r²SCAN with spin–orbit coupling gives holes in TiFe4Si3 (P4/mmm) (remark: The undoped crystal's own electrons and holes change the coefficient by 10 μV/K or more up to 10¹⁹ per cm³ at 300 K, up to 10²⁰ at 600 K and up to 10²⁰ at 900 K, and the second set's often at heavier doping and lower temperature too. Those values hang on the gap, and on giving electrons and holes the same relaxation time. HSE06 gives these bands a gap of 1.10 eV) a peak relaxation-time-normalized power factor at 300 K with S at least 100 μV K⁻¹ in absolute value of 11 ×10¹⁰ W/(m K² s).
HSE06 with spin–orbit coupling gives electrons in chalcopyrite CdSnAs2 (I-42d) a maximum power factor per unit relaxation time (PF/τ) at 300 K of 0.57 ×10¹⁰ W/(m K² s), a maximum power factor per unit relaxation time (PF/τ) at 600 K of 1.7 ×10¹⁰ W/(m K² s) and a maximum power factor per unit relaxation time (PF/τ) at 900 K of 3.3 ×10¹⁰ W/(m K² s).
r²SCAN with spin–orbit coupling gives n-type conduction in SrCaLaSbO₆ (Pc) a maximum power factor per unit relaxation time (PF/τ) at 300 K of 3.0 ×10¹⁰ W/(m K² s), a maximum power factor per unit relaxation time (PF/τ) at 600 K of 7.8 ×10¹⁰ W/(m K² s) and a maximum power factor per unit relaxation time (PF/τ) at 900 K of 12 ×10¹⁰ W/(m K² s).
hybrid DFT (HSE06) gives electrons in TmAgTe2 (P-421m) a peak relaxation-time-normalized power factor at 300 K with S at least 100 μV K⁻¹ in absolute value of 9.5 ×10¹⁰ W/(m K² s) and a peak relaxation-time-normalized power factor at 600 K with S at least 100 μV K⁻¹ in absolute value of 30 ×10¹⁰ W/(m K² s).
HSE06 with spin–orbit coupling predicts that n-type conduction in PtTiO₄ (I4₁md) has a maximum power factor per unit relaxation time (PF/τ) at 300 K of 7.7 ×10¹⁰ W/(m K² s), a maximum power factor per unit relaxation time (PF/τ) at 600 K of 18 ×10¹⁰ W/(m K² s) and a maximum power factor per unit relaxation time (PF/τ) at 900 K of 30 ×10¹⁰ W/(m K² s).
r²SCAN with spin–orbit coupling predicts that electrons in Ba3Sc2O5F2 (I4/mmm) has a peak relaxation-time-normalized power factor at 300 K with S at least 100 μV K⁻¹ in absolute value of 12 ×10¹⁰ W/(m K² s).
HSE06 with spin–orbit coupling gives holes in Ga5P3Se3 (Pmm2) a maximum power factor per unit relaxation time (PF/τ) at 300 K of 6.5 ×10¹⁰ W/(m K² s), a maximum power factor per unit relaxation time (PF/τ) at 600 K of 12 ×10¹⁰ W/(m K² s) and a maximum power factor per unit relaxation time (PF/τ) at 900 K of 18 ×10¹⁰ W/(m K² s).
HSE06 with spin–orbit coupling predicts that electrons in ZnAlBS4 (I-4) has a maximum power factor per unit relaxation time (PF/τ) at 300 K of 9.3 ×10¹⁰ W/(m K² s), a maximum power factor per unit relaxation time (PF/τ) at 600 K of 27 ×10¹⁰ W/(m K² s) and a maximum power factor per unit relaxation time (PF/τ) at 900 K of 50 ×10¹⁰ W/(m K² s).
r²SCAN with spin–orbit coupling predicts that n-type conduction in IrAsSe (Pca2₁) has a peak relaxation-time-normalized power factor at 300 K with S at least 100 μV K⁻¹ in absolute value of 3.3 ×10¹⁰ W/(m K² s) and a peak relaxation-time-normalized power factor at 600 K with S at least 100 μV K⁻¹ in absolute value of 22 ×10¹⁰ W/(m K² s).
r²SCAN with spin–orbit coupling gives n-type conduction in ordered HgGe₀.₅Si₀.₅P₂ (I4̄) a maximum power factor per unit relaxation time (PF/τ) at 300 K of 5.1 ×10¹⁰ W/(m K² s), a maximum power factor per unit relaxation time (PF/τ) at 600 K of 22 ×10¹⁰ W/(m K² s) and a maximum power factor per unit relaxation time (PF/τ) at 900 K of 46 ×10¹⁰ W/(m K² s).
HSE06 with spin–orbit coupling gives holes in Ta3N5 (Cmcm) a maximum power factor per unit relaxation time (PF/τ) at 300 K of 12 ×10¹⁰ W/(m K² s), a maximum power factor per unit relaxation time (PF/τ) at 600 K of 28 ×10¹⁰ W/(m K² s) and a maximum power factor per unit relaxation time (PF/τ) at 900 K of 41 ×10¹⁰ W/(m K² s).
HSE06 with spin–orbit coupling predicts that holes in the valence band of Ba₂YGeS₅ (Cmc2₁) has a maximum power factor per unit relaxation time (PF/τ) at 300 K of 0.83 ×10¹⁰ W/(m K² s).